DFT results

## HgSiNP (space group P3m1)
GGA-PBE results
remark: doubtful: the gap is so narrow that the bands may be crossed or inverted
calculated smallest valence-to-conduction band gap at the same k-point: 0.068 eV